Computed values

Nb₄N₃ (space group I4/mmm), vacancy-mediated iridium diffusion, on Nb's site, paired with a vacancy of Nb, rich limits set by the pure elements or spontaneous vacancies, ignoring other compounds by optB86b-vdW on r²SCAN geometries (remark: the same calculation in r2SCAN missed its lab check; diffusion in real samples may be far faster) => Q with thermal equilibrium vacancies (Nb-rich limit) 5.03 eV, Q with thermal equilibrium vacancies (N-rich limit) 3.01 eV
Au (space group Fm-3m), Li migration by the vacancy mechanism, on Au's site, paired with a vacancy of Au by r2SCAN meta-GGA (remark: this method missed its lab check on differences between solutes) => Ea for diffusion, equilibrium cv 0.98 eV, diffusion activation energy at constant vacancy concentration 0.55 eV
vanadium aluminium carbide (space group P6₃/mmc), vacancy-mediated palladium diffusion, on Al's site, paired with a vacancy of Al by PBEsol on r²SCAN geometries (remark: the same calculation in r2SCAN missed its lab check; diffusion in real samples may be far faster) => activation energy of diffusion with equilibrium vacancies, referenced to bulk Al 3.97 eV
tantalum(III) nitride (space group P6̄m2), vacancy-mediated iridium diffusion, on N's site, paired with a vacancy of N, rich limits set by the pure elements or spontaneous vacancies, ignoring other compounds by PBEsol on r²SCAN geometries (remark: the same calculation in r2SCAN missed its lab check; diffusion in real samples may be far faster) => Q with thermal equilibrium vacancies (Ta-rich limit) 4.79 eV, Q with thermal equilibrium vacancies (N-rich limit) 7.46 eV